DFT results

Task: estimate the DFT-r2SCAN result for monoclinic Cu8K3Se6 in C2/m.
Answer: density of electronic states at εF 0.33 per eV per atom

Task: estimate the DFT-r2SCAN result for ScAgZn11 in C2/m.
Answer: density of electronic states at εF 0.25 per eV per atom

Task: estimate the DFT-r2SCAN result for HfTa4Mo in C2/m.
Answer: density of electronic states at εF 1.15 per eV per atom

Q: What does DFT-r2SCAN give for rhombohedral Zn9Ag2Hf in R-3m?
A: The density of electronic states at εF is 0.30 per eV per atom.

Task: estimate the DFT-r2SCAN result for tetragonal ZnYCa2 in P4mm.
Answer: density of electronic states at εF 0.60 per eV per atom

Task: estimate the DFT-r2SCAN result for orthorhombic Zn5Rh7B3 in Pmma.
Answer: density of electronic states at εF 0.29 per eV per atom

Task: estimate the DFT-r2SCAN result for triclinic AuAg3F12 in P-1.
Answer: density of electronic states at εF 0.073 per eV per atom

Task: estimate the r2SCAN+rVV10 result for Sr2CaIn2Bi4 in C2/m.
Answer: density of electronic states at εF 0.25 per eV per atom

Task: estimate the DFT-r2SCAN result for LaCo2Zn in R3m.
Answer: density of electronic states at εF 0.55 per eV per atom

Q: What does r2SCAN+rVV10 give for La4AuTe2Se in P2/m?
A: The density of electronic states at εF is 0.83 per eV per atom.

Task: estimate the DFT-r2SCAN result for rhombohedral RuNi6Ca3B2 in R-3m.
Answer: density of electronic states at εF 0.73 per eV per atom

Task: estimate the r2SCAN+rVV10 result for rhombohedral SnLa7Cl12 in R-3.
Answer: density of electronic states at εF 0.092 per eV per atom

Q: What does DFT-r2SCAN give for cubic Ni4MgCe in F-43m?
A: The density of electronic states at εF is 0.28 per eV per atom.

Task: estimate the DFT-r2SCAN result for monoclinic Pt7Ni5 in C2.
Answer: density of electronic states at εF 1.06 per eV per atom

Q: What does DFT-r2SCAN give for orthorhombic LaCa6Sr5 in Immm?
A: The density of electronic states at εF is 0.85 per eV per atom.

Task: estimate the DFT-r2SCAN result for Tb3AlC in Pm-3m.
Answer: density of electronic states at εF 0.15 per eV per atom

Task: estimate the DFT-r2SCAN result for monoclinic Ir8La4P7 in P21/m.
Answer: density of electronic states at εF 0.35 per eV per atom

Q: What does DFT-r2SCAN give for cubic Al3Si in Pm-3m?
A: The density of electronic states at εF is 0.36 per eV per atom.

Task: estimate the r2SCAN+rVV10 result for orthorhombic La4SrP5 in Immm.
Answer: density of electronic states at εF 0.67 per eV per atom

Task: estimate the DFT-r2SCAN result for orthorhombic ZnCu3Sr2 in Fmmm.
Answer: density of electronic states at εF 0.51 per eV per atom

Q: What does DFT-r2SCAN give for monoclinic In3Nb2Zr4C3 in C2/c?
A: The density of electronic states at εF is 0.41 per eV per atom.

Task: estimate the DFT-r2SCAN result for orthorhombic In4Pt2Gd5 in Pbam.
Answer: density of electronic states at εF 0.51 per eV per atom

Task: estimate the DFT-r2SCAN result for Y2Rh2Pd in P4/mbm.
Answer: density of electronic states at εF 0.35 per eV per atom

Q: What does DFT-r2SCAN give for Mn4GaGeC2 in P-6m2?
A: The density of electronic states at εF is 0.27 per eV per atom.

Task: estimate the DFT-r2SCAN result for hexagonal SnIrHf in P-62m.
Answer: density of electronic states at εF 0.17 per eV per atom

Q: What does DFT-r2SCAN give for BaMgZn2In2 in P-3m1?
A: The density of electronic states at εF is 0.41 per eV per atom.

Q: What does DFT-r2SCAN give for orthorhombic Sn4PtIrCa2 in Amm2?
A: The density of electronic states at εF is 0.35 per eV per atom.

Q: What does DFT-r2SCAN give for monoclinic RuNi2Y8 in C2/m?
A: The density of electronic states at εF is 0.93 per eV per atom.

Q: What does DFT-r2SCAN give for tetragonal IrNi3Y2As4 in P-4m2?
A: The density of electronic states at εF is 0.42 per eV per atom.

Task: estimate the DFT-r2SCAN result for orthorhombic Ga3AuHf4 in Pmm2.
Answer: density of electronic states at εF 0.65 per eV per atom

Task: estimate the r2SCAN+U result for monoclinic Mn8Ca5Sr3O23 in Pm.
Answer: density of electronic states at εF 0.058 per eV per atom

Q: What does DFT-r2SCAN give for tetragonal Al2ZnY2 in P4/mbm?
A: The density of electronic states at εF is 0.37 per eV per atom.